Computed values

N_O in a-InGaZnO$_4$ (at an O site originally bonded to Ga at 1.88 Å, Zn at 2.06 Å, Ga at 2.15 Å, In at 2.18 Å) was studied in HSE06 (relaxed in HSE06) (remark: a learned potential made the glass; not checked against measurements, and a related check on crystals missed; one site in one model; may include the glass's own relaxation; includes a lasting rearrangement of the glass), where its transition level ε(0/+) measured down from the CBM equals 1.04 eV, its transition level ε(-/+) measured from the VBM equals 1.38 eV and its transition level ε(0/+) measured from the VBM equals 1.38 eV.